Within r²SCAN+rVV10, Ba2CrS3 (Pnma) is found to have a C44 of 22.5 GPa, a C55 of 21.5 GPa and a C66 of 30.3 GPa.
Within DFT-r2SCAN, the 193Ir nuclear gamma resonance (NGR) spectrum of Mg5IrAg4 (#123) is found to have an Ir isomer shift relative to Ir metal of -0.32 mm/s.